DFT results

GLLB-SC run on HfSn₂PtS₈ (space group C2/m) finished: mean electron effective mass = 0.43 electron masses
DFT-PBEsol run on Sn3Si5 (space group P-43m) finished: mean electron effective mass = 0.17 electron masses
TM run on ScTiNO₂ (space group I2₁2₁2₁) finished: mean electron effective mass = 0.70 electron masses
DFT (LDA) run on Zn2As3Br (space group C2/c) finished: mean electron effective mass = 0.26 electron masses